First-principles data

Compound; Space group; Case; Functional; Remark; Result
4H-silicon carbide; -; Gd_C, 4H structure, Gd displaced from the quasi-cubic C site on relaxation, defect charge +2, 1 unpaired spin, no electron-phonon scattering, orientational average; r2SCAN + T-matrix and Boltzmann transport; "this method missed its lab check on dopants that give free carriers; the defect's scattering is probably a little low; leaves out scattering by the defect's spin or reorientation; may not be converged in the phonon mesh; rough, as it's largely extrapolated to long waves"; κL at 300 K with 1 × 10²¹ defects/cm³ 23.0 W/m-K
wurtzite zinc oxide; P63mc; N_O, defect conc. 1E20/cm3, q = +1, 2 unpaired e⁻, excl. free-carrier scattering; r2SCAN + T-matrix and Boltzmann transport; "this method missed its lab check on dopants that give free carriers; the defect's scattering is probably a little low; leaves out scattering by the defect's spin or reorientation; sensitive to a small gap between the defect's levels"; "in-plane (⊥ c) lattice thermal conductivity at 300 K 32.2 W/m-K; κph(300 K) along c 38.2 W/m-K"
β-silicon nitride; P63/m; Fe_i, defect conc. 1E20/cm3, q = +2, 4 unpaired e⁻, directional avg., excl. free-carrier scattering; r2SCAN + T-matrix and Boltzmann transport; "this method missed its lab check on dopants that give free carriers; the defect's scattering is probably a little low; leaves out scattering by the defect's spin or reorientation; this method makes the pure crystal's conductivity far too high; rough, as an atom is too loosely held to be harmonic"; lattice thermal conductivity at 300 K with defect scattering from force-constant changes only (defect mass neglected) 142 W/m-K
monoclinic gallium oxide; -; Au_Ga, neutral defects on octahedrally coordinated Ga sites at 1×10²⁰ cm⁻³, orientation-averaged; HSE06 (partly with r2SCAN force constants) + T-matrix and Boltzmann transport; the same calculation in r2SCAN missed its lab check; "κph at 300 K for a 20 nm phonon-boundary scattering length 4.93 W/m-K; κph at 300 K for a 100 nm phonon-boundary scattering length 7.46 W/m-K; κph at 300 K for a 1000 nm phonon-boundary scattering length 10.9 W/m-K"
zinc blende gallium arsenide; F-43m; B_i, q = -1, n_def = 1 × 10²⁰ cm⁻³, no scattering by free carriers; HSE06 (partly with r2SCAN force constants) + T-matrix and Boltzmann transport; "the same calculation in r2SCAN missed its lab check on dopants that give free carriers; the defect's scattering is probably a little low; from a small supercell, whose images affect the defect strongly"; "κph at 300 K for a 20 nm phonon-boundary scattering length 4.55 W/m-K; κph at 300 K for a 100 nm phonon-boundary scattering length 7.32 W/m-K; κph at 300 K for a 1000 nm phonon-boundary scattering length 10.9 W/m-K"
α-gallium nitride; -; Na_i, charge state +1, free-carrier scattering neglected, directionally averaged; PBEsol (partly with r2SCAN force constants) + T-matrix and Boltzmann transport; "the same calculation in r2SCAN missed its lab check on dopants that give free carriers; the defect's scattering is probably a little low"; "kL (300 K, defect conc. 1e17 cm⁻³) 224 W/m-K; phonon thermal conductivity at 300 K and a defect density of 1 × 10¹⁸ cm⁻³ 221 W/m-K; phonon contribution to the thermal conductivity at 300 K with 1 × 10¹⁹ defects per cm³ 200 W/m-K; κL at 300 K with 1 × 10²⁰ defects/cm³ 135 W/m-K; κL at 300 K with 1 × 10²¹ defects/cm³ 66.3 W/m-K"
indium gallium zinc oxide (ZnInGaO4); R3m; Hf_Zn, ordered host, 1×10²⁰ defects per cm³ in charge state +2, excluding free-carrier scattering; PBEsol (partly with r2SCAN force constants) + T-matrix and Boltzmann transport; "the same calculation in r2SCAN missed its lab check on dopants that give free carriers; the defect's scattering is probably a little low; the real, disordered material conducts heat much less well"; κph(300 K) along c 14.2 W/m-K
alpha-alumina; -; Sc_Al, orientation-averaged, 1E20 defects/cm3, defect charge -1 e, 1 unpaired e⁻, free-carrier scattering not included; PBEsol (partly with r2SCAN force constants) + T-matrix and Boltzmann transport; "the same calculation in r2SCAN missed its lab check on dopants that give free carriers; leaves out scattering by the defect's spin or reorientation; sensitive to a small gap between the defect's levels"; lattice thermal conductivity at 300 K with defect scattering from the mass difference only 35.1 W/m-K
zinc-blende InP; F-43m; C on In's site, charge -1, C relaxed off the site, no free-carrier scattering, 1e20 defects/cm³; HSE06 (partly with r2SCAN force constants) + T-matrix and Boltzmann transport; "the same calculation in r2SCAN missed its lab check on dopants that give free carriers; the defect's scattering is probably a little low; rough, as its electronic state depends on the k-points"; κ_lat at 300 K with the defect modeled as a pure force-constant perturbation 22.0 W/m-K
MgO; Fm-3m; interstitial Cu, charge +2, 1 unpaired electron, no free-carrier scattering; r2SCAN + T-matrix and Boltzmann transport; "this method missed its lab check on dopants that give free carriers; the defect's scattering is probably a little low; leaves out scattering by the defect's spin or reorientation; may not be converged in the phonon mesh"; "kL (300 K, defect conc. 1e17 cm⁻³) 53.7 W/m-K; phonon thermal conductivity at 300 K and a defect density of 1 × 10¹⁸ cm⁻³ 53.0 W/m-K; phonon contribution to the thermal conductivity at 300 K with 1 × 10¹⁹ defects per cm³ 48.1 W/m-K; κL at 300 K with 1 × 10²⁰ defects/cm³ 29.9 W/m-K; κL at 300 K with 1 × 10²¹ defects/cm³ 9.29 W/m-K"
wurtzite beryllium oxide; -; P_Be, charge state +1, free-carrier scattering neglected, directionally averaged; PBEsol (partly with r2SCAN force constants) + T-matrix and Boltzmann transport; "the same calculation in r2SCAN missed its lab check on dopants that give free carriers; the defect's scattering is probably a little low; from a small supercell, whose images affect the defect strongly; rough, as an atom is too loosely held to be harmonic"; "kL (300 K, defect conc. 1e17 cm⁻³) 369 W/m-K; phonon thermal conductivity at 300 K and a defect density of 1 × 10¹⁸ cm⁻³ 357 W/m-K; phonon contribution to the thermal conductivity at 300 K with 1 × 10¹⁹ defects per cm³ 292 W/m-K; κL at 300 K with 1 × 10²⁰ defects/cm³ 118 W/m-K; κL at 300 K with 1 × 10²¹ defects/cm³ 23.5 W/m-K"
zinc-blende InAs; F-43m; Mn on In's site, charge -1, 5 unpaired electrons, no free-carrier scattering, 1e20 defects/cm³; HSE06 (partly with r2SCAN force constants) + T-matrix and Boltzmann transport; "the same calculation in r2SCAN missed its lab check on dopants that give free carriers; the defect's scattering is probably a little low; leaves out scattering by the defect's spin or reorientation; the change in the bonds probably reaches beyond the atoms calculated"; κ_lat at 300 K with the defect modeled as a pure force-constant perturbation 21.9 W/m-K
zinc blende boron arsenide; -; Ti_B, -1 charge state with 2 unpaired spins, titanium displaced to an interstitial-like position next to its vacated site, excluding scattering by free carriers; PBEsol (partly with r2SCAN force constants) + T-matrix and Boltzmann transport; "the same calculation in r2SCAN missed its lab check on dopants that give free carriers; leaves out scattering by the defect's spin or reorientation; from a small supercell, whose images affect the defect strongly; sensitive to a small gap between the defect's levels"; "kL (300 K, defect conc. 1e17 cm⁻³) 1200 W/m-K; phonon thermal conductivity at 300 K and a defect density of 1 × 10¹⁸ cm⁻³ 863 W/m-K; phonon contribution to the thermal conductivity at 300 K with 1 × 10¹⁹ defects per cm³ 291 W/m-K; κL at 300 K with 1 × 10²⁰ defects/cm³ 92.5 W/m-K; κL at 300 K with 1 × 10²¹ defects/cm³ 40.1 W/m-K"
zinc blende aluminum antimonide; -; Zn_i, neutral charge state; PBEsol (partly with r2SCAN force constants) + T-matrix and Boltzmann transport; the same calculation in r2SCAN missed its lab check; "kL (300 K, defect conc. 1e17 cm⁻³) 40.7 W/m-K; phonon thermal conductivity at 300 K and a defect density of 1 × 10¹⁸ cm⁻³ 40.0 W/m-K; phonon contribution to the thermal conductivity at 300 K with 1 × 10¹⁹ defects per cm³ 35.2 W/m-K; κL at 300 K with 1 × 10²⁰ defects/cm³ 20.8 W/m-K; κL at 300 K with 1 × 10²¹ defects/cm³ 8.25 W/m-K"
zinc blende boron phosphide; F-43m; Al_i, q = +2, 1 unpaired spin, without phonon-carrier scattering; PBEsol (partly with r2SCAN force constants) + T-matrix and Boltzmann transport; "the same calculation in r2SCAN missed its lab check on dopants that give free carriers; leaves out scattering by the defect's spin or reorientation; from a small supercell, whose images affect the defect strongly; sensitive to a small gap between the defect's levels"; "kL (300 K, defect conc. 1e17 cm⁻³) 494 W/m-K; phonon thermal conductivity at 300 K and a defect density of 1 × 10¹⁸ cm⁻³ 483 W/m-K; phonon contribution to the thermal conductivity at 300 K with 1 × 10¹⁹ defects per cm³ 405 W/m-K; κL at 300 K with 1 × 10²⁰ defects/cm³ 221 W/m-K; κL at 300 K with 1 × 10²¹ defects/cm³ 90.0 W/m-K"
cubic boron nitride; -; Mg_i, neutral charge state; r2SCAN + T-matrix and Boltzmann transport; "this method missed its lab check; rough, as it's largely extrapolated to long waves"; κL at 300 K with 1 × 10²¹ defects/cm³ 81.5 W/m-K
Te1 Zn1; -; B replacing Zn, charge state +1, free-carrier scattering neglected, defect concentration 1 × 10²⁰ cm⁻³; PBEsol (partly with r2SCAN force constants) + T-matrix and Boltzmann transport; "the same calculation in r2SCAN missed its lab check on dopants that give free carriers; the defect's scattering is probably a little low"; κ_lat at 300 K with the defect modeled as a pure force-constant perturbation 17.3 W/m-K
zinc blende gallium phosphide; F-43m; Ru_Ga, q = +1, n_def = 1 × 10²⁰ cm⁻³, no scattering by free carriers; r2SCAN + T-matrix and Boltzmann transport; "this method missed its lab check on dopants that give free carriers; the defect's scattering is probably a little low"; "κph at 300 K for a 20 nm phonon-boundary scattering length 7.16 W/m-K; κph at 300 K for a 100 nm phonon-boundary scattering length 18.4 W/m-K; κph at 300 K for a 1000 nm phonon-boundary scattering length 45.7 W/m-K"
baddeleyite-type hafnium oxide; -; Fe_i, defect conc. 1E20/cm3, q = +2, 2 unpaired e⁻, directional avg., excl. free-carrier scattering; r2SCAN + T-matrix and Boltzmann transport; "this method missed its lab check on dopants that give free carriers; the defect's scattering is probably a little low; leaves out scattering by the defect's spin or reorientation; the host's anharmonic force constants fit less well than usual"; "κph at 300 K for a 20 nm phonon-boundary scattering length 4.70 W/m-K; κph at 300 K for a 100 nm phonon-boundary scattering length 7.08 W/m-K; κph at 300 K for a 1000 nm phonon-boundary scattering length 9.78 W/m-K"
2H-aluminum nitride; -; Co_i, defect conc. 1E20/cm3, q = +1, 2 unpaired e⁻, directional avg., excl. free-carrier scattering; PBEsol (partly with r2SCAN force constants) + T-matrix and Boltzmann transport; "the same calculation in r2SCAN missed its lab check on dopants that give free carriers; the defect's scattering is probably a little low; leaves out scattering by the defect's spin or reorientation"; "κph at 300 K for a 20 nm phonon-boundary scattering length 26.9 W/m-K; κph at 300 K for a 100 nm phonon-boundary scattering length 54.1 W/m-K; κph at 300 K for a 1000 nm phonon-boundary scattering length 88.9 W/m-K"
B3 aluminum phosphide; -; Fe_Al, charge state 0, 5 unpaired spins; PBEsol (partly with r2SCAN force constants) + T-matrix and Boltzmann transport; "the same calculation in r2SCAN missed its lab check; leaves out scattering by the defect's spin or reorientation"; "kL (300 K, defect conc. 1e17 cm⁻³) 82.6 W/m-K; phonon thermal conductivity at 300 K and a defect density of 1 × 10¹⁸ cm⁻³ 82.0 W/m-K; phonon contribution to the thermal conductivity at 300 K with 1 × 10¹⁹ defects per cm³ 76.9 W/m-K; κL at 300 K with 1 × 10²⁰ defects/cm³ 53.7 W/m-K; κL at 300 K with 1 × 10²¹ defects/cm³ 23.7 W/m-K"
cubic indium oxide; -; P_O, charge state +3, off-site P (interstitial–vacancy-like), free-carrier scattering neglected, defect concentration 1×10²⁰ cm⁻³; PBEsol (partly with r2SCAN force constants) + T-matrix and Boltzmann transport; "the same calculation in r2SCAN missed its lab check on dopants that give free carriers; the defect's scattering is probably a little low"; κ_lat at 300 K with the defect modeled as a pure force-constant perturbation 6.57 W/m-K
zinc blende gallium antimonide; -; Hf_Ga, q = +1, n_def = 1 × 10²⁰ cm⁻³, no scattering by free carriers; r2SCAN + T-matrix and Boltzmann transport; this method missed its lab check on dopants that give free carriers; lattice thermal conductivity at 300 K with defect scattering from the mass difference only 22.0 W/m-K
cubic diamond (carbon); -; W_C, defect charge +2, W in a relaxed off-site position, scattering by free carriers excluded; r2SCAN + T-matrix and Boltzmann transport; this method missed its lab check on dopants that give free carriers; "kL (300 K, defect conc. 1e17 cm⁻³) 2290 W/m-K; phonon thermal conductivity at 300 K and a defect density of 1 × 10¹⁸ cm⁻³ 2040 W/m-K; phonon contribution to the thermal conductivity at 300 K with 1 × 10¹⁹ defects per cm³ 1180 W/m-K; κL at 300 K with 1 × 10²⁰ defects/cm³ 317 W/m-K"